Simulation summary

We ran HSE12 on CoRh [Amm2] (remark: doubtful: the cell isn't fully relaxed) and found that its volume is 14 Å³ per atom.